DFT results

r2SCAN with HSE06 band edges run on CoSn2/H-terminated diamond (001) interface (remark: this method failed its lab check) finished: n-type Schottky barrier = 4.94 eV, p-type Schottky barrier = 0.35 eV
r2SCAN+rVV10 with HSE06 band edges run on Pm-3m YMg(110) on Ia-3 Y2O3(110) (remark: this method failed a lab check: a barrier's change between two metals on one substrate) finished: n-type Schottky barrier = 0.91 eV, p-type Schottky barrier = 4.77 eV